[TPSS] rock-salt HfC [Fm-3m], Ti substituting for Hf, 1 in 16: density of states within about 0.4 eV of the Fermi energy = 0.142 states/eV per atom
[PBEsol] MgV2O6 (magnesium metavanadate) [C2/m], neutral H_{i} center, 27 atoms/cell: total spin magnetic moment of the cell = 1 μB